First-principles data

| Compound | Symmetry | Case | Functional | Result |
|---|---|---|---|---|
| monoclinic PtTa5 | No. 12 | - | HSE06 hybrid DFT | ΘD (elastic) 287.9 K |
| monoclinic Al4AgZnAu4Sr2 | No. 12 | under 0.5 GPa pressure | r2SCAN meta-GGA | lowest zone-center optical phonon frequency (negative if imaginary) 46.51 1/cm |
| trigonal AlTlPAs | No. 156 | - | DFT (PBEsol) | bulk modulus B 63 GPa |
| orthorhombic ZrHfB4 | No. 47 | - | DFT (PBEsol) | electron-phonon coupling constant λ 0.118; electronic MFP λe (T = 300 K) 48.99 nm |